DFT results

We ran DFT (LDA) on Ca3Zn4 in Immm and found that its average DOS within approximately ±0.4 eV of the Fermi level is 0.699 states/eV per atom. We ran MS-PBEl on Au-site Pt in Zr4AuSnC2 in P-6m2 (1-in-4 replacement) and found that its average DOS within approximately ±0.4 eV of the Fermi level is 0.502 states/eV per atom.